Computed values

formula; symmetry; theory; magnetic moment per atom [Bohr magnetons per atom]; experimental value
FePt₃; R3̄m; revTPSS; 0.9; FePt3 (disordered, Fm-3m): saturation moment per atom 1 μB (disordered by plastic deformation, 24.9 at.% Fe)